| Crystal | Space group | System | Method | Calculated band gap [eV] |
|---|---|---|---|---|
| Ga5N4P | Imm2, #44 | - | optB86b-vdW | 0.00 |
| MgLa2Y | P4mm, #99 | (001) biaxial strain, ε_∥ = +1.6%, ε_⊥ = 0 | WC | 0.00 |
| Ba2ScO3 | Immm, #71 | under uniaxial strain of +0.75% in the [001] direction | HSE | 0.00 |
| In2Ga4P3As3 | P3m1 | - | HSE | 0.94 |